DFT results

compound, case, functional, remark, reaction energy (each species adsorbed separately) [eV]
N2H4* → 2 NH2* on F-precovered Ru(0001) (11.8 F/nm²), 1.02 nm² cell, r2SCAN+rVV10//rev-vdW-DF2, not checked against measurements, 0.03
scission of surface-bound Ir(CH2CHCH)(CO)3 into surface-bound Ir(CO)3 and CH2CHCH on Ir(100), -, rev-vdW-DF2, this method puts whole depositions too far uphill, -0.39
the reaction RhO* → Rh* + O* on Rh(100), -, RPBE//rev-vdW-DF2, this method puts whole depositions too far uphill, -0.13
the reaction Al(C2H5)* + H* → Al* + C2H6* on Al-terminated NiAl(100), -, RPBE//rev-vdW-DF2, this method puts whole depositions too far uphill, 0.34
conversion of adsorbed HCOOH and adsorbed bromine into adsorbed HCOO and adsorbed HBr on Mo(111), -, r2SCAN+rVV10//rev-vdW-DF2, not checked against measurements, 1.60